DFT results

Q: What does r²SCAN give for the (11-20) facet of Li$_{2}$CdZnP$_{2}$ (lithium cadmium zinc phosphide) (R3m, rhombohedral) (8.4-Å-thick slab)?
A: The ionization potential is 4.39 eV.